DFT results

Crystal & Functional & Nearest-neighbor Cu distance at the lowest-energy site [Å] & z$_{ad}$ − z$_{top}$(clean) at the lowest-energy site [Å] & q$_{Bader}$ at the most stable adsorption site [e] & Absolute value of the Hirshfeld-projected spin moment on the adatom, most stable site [Bohr magnetons] \\
\hline
Mo adatom on Cu(100) & r²SCAN+rVV10 & 2.60 & 1.88 & 0.36 & 4.02 \\